Ga2O3 with an amorphous structure, O atom (bonded to 3 Ga; 3.33 Å from the defect) at an O vacancy (charge +2; the missing O was bonded to 4 Ga; nearest metals Ga at 2.1 Å, Ga at 2.1 Å, Ga at 2.3 Å, Ga at 2.4 Å and Ga at 3.1 Å) by DFT-r2SCAN (remark: such values missed their lab check; a learned potential made the glass) → ¹⁷O quadrupole coupling constant (C_Q) 4.39 MHz, quadrupolar asymmetry parameter ηQ 0.56